Compound	Symmetry	Case	Functional	Remark	Work function [eV]
La₂Y₃(101̄1) slab	R3̄m, #166	slab thickness = 9.3 Å	vdW-DF-cx	-	3.13
MgIn₂As₂	-	film, in (101̄0) orientation,, about 10 Å thick, orientation given in the ordered crystal's axes, with aluminum in place of the outermost indium	HSE06	-	4.85
Mo₃IrPt₂(100) slab	P2/m, #10	slab thickness = 4.9 Å	HSE06	-	5.24
SrAu₂AgZn₂(112̄0) slab	P3̄m1, #164	slab thickness = 4.5 Å	HSE06	doubtful	3.71
Sc₂PBi(112̄0) slab	R3̄m, #166	slab thickness = 7.6 Å	r2SCAN+SOC	-	4.04
BaCa₂Sn(001) slab	Cmcm, #63	slab thickness = 4.5 Å	HSE06	-	2.35
W₅RuPt₄(110) slab	P4/mmm, #123	slab thickness = 7.7 Å	HSE06	-	4.70
ordered TaW₀.₅Mo₀.₅P₂(112̄0) slab	P6̄m2, #187	slab thickness = 6.5 Å	HSE06	-	4.36
Ru₃CoAl₄	-	film, in (100) orientation,, ~8 Å thick ({110} of the parent cubic lattice)	PBEsol	-	4.80
RhCu₃(100) slab	I4/mmm, #139	slab thickness = 3.7 Å	r2SCAN+SOC	-	4.80
Pd₄Au₃In₂(100) slab	C2/m, #12	slab thickness = 8.3 Å	HSE06	-	4.57
ordered Ba₀.₇₅Ca₀.₂₅(112̄0) slab	P6̄m2, #187	slab thickness = 6.3 Å	WC	doubtful: a label or description may not fit the structure that was computed	2.34